First-principles data

RbNdSnBr6 (P312) | r²SCAN+rVV10 shifted to the HSE06 gap | refractive index n (λ → ∞): 1.90 | electronic dielectric constant: 3.63 | refractive index at a wavelength of 589 nm: 1.98 | double refraction at long wavelengths: 0.053 | birefringence at 589 nm: 0.071 | Abbe no.: 16